DFT results

Calculations on the isolated Au adatom on Ir(111) at an A step (square microfacet) with r²SCAN+rVV10 yield a distance to the nearest Ir atom (at the step's foot) of 2.71 Å, a Bader charge (at the step's foot) of -0.11 e and a magnitude of its Hirshfeld spin moment (at the step's foot) of 0.00 μB.